CH3CCHNCH3 on the (101) face of Al/Cu-terminated θ-CuAl2
functional: optB88-vdW//rev-vdW-DF2
remark: the same calculation in rev-vdW-DF2 missed its lab check; the surface itself rearranges
energy of formation from CH4(g), NH3(g) and H2(g): 3.39 eV

Ni(C2H4)Cl(ads) on NiAl(100) with Al termination
functional: optB88-vdW//rev-vdW-DF2
remark: the same calculation in rev-vdW-DF2 missed its lab check
E_form using solid Ni and CH4, HCl and H2 gases as references: -1.59 eV

an O vacancy near the interface of amorphous La2O3 on amorphous HfO2, 5.2 Å into the amorphous HfO2 from interface 2, at a site bonded to 3 Hf, Fermi level at the VBM of amorphous La2O3, against O2 molecules
functional: HISS
remark: one site in one model; includes a wider rearrangement of the stack; not checked against measurements
defect formation energy in charge state +1: 2.72 eV

an O vacancy near the interface of amorphous Y2O3 on amorphous SiO2, 1.7 Å into the amorphous Y2O3 from interface 1, at a site bonded to 4 Y, Fermi level at the VBM of amorphous Y2O3, against O2 molecules
functional: HISS
remark: one site in one model; not converged with the cell's size; a lower structure may be missing; not checked against measurements
defect formation energy in charge state +2: -2.76 eV

CH2CCH/Ir(100)
functional: r2SCAN+rVV10//rev-vdW-DF2
remark: the same calculation in rev-vdW-DF2 missed its lab check
ΔE_form (ref. CH4(g) and H2(g)): 1.78 eV

Si vacancy near the Si(001)/pseudomorphic Ge interface, 3.4 Å into the Si from interface 1, at a site bonded to 4 Si, Fermi level at the VBM of Ge, against Si
functional: r2SCAN
remark: one site in one model; a nearby site is lower; a lower state of another sort isn't counted; the defect moves or rebonds away from this site; not checked against measurements
defect formation energy in charge state -1: 3.53 eV

cyclo[CH2CH2CHCHCH2CHCHCH] adsorbed on Al/Cu-terminated η2-CuAl(001) (axes b < c < a)
functional: optB88-vdW//rev-vdW-DF2
remark: the same calculation in rev-vdW-DF2 missed its lab check
ΔE_form (ref. CH4(g) and H2(g)): 7.03 eV

interstitial H near the interface of SiO2 on Si0.75Ge0.25(110) strained to Si, 4.3 Å into the amorphous SiO2 from interface 1, bonded to 1 Si at charge +1, bonded to 1 Si at charge -1, Fermi level at the VBM of Si0.75Ge0.25, against H2 molecules
functional: r2SCAN
remark: one site in one model; its rebonding leaves an atom further out short of a bond; not checked against measurements
defect formation energy in charge state +1: 0.87 eV
defect formation energy in charge state -1: 1.30 eV